DFT results

With DFT-PBEsol, we obtain for N_O in a stack of (010)-oriented m-HfO₂ between (001)-oriented TiN electrodes with an O excess of 3.7 nm⁻² (at interface 1, 2.1 Å away from the last atomic plane of the electrode, bonded to 2×Hf and 1×Ti, 9.4×10¹³ cm⁻²) (remark: one site in one model; only its sign was checked against measurements) a change in the barrier to electrons at the gate electrode (positive when the effective work function goes up) of 0.08 eV.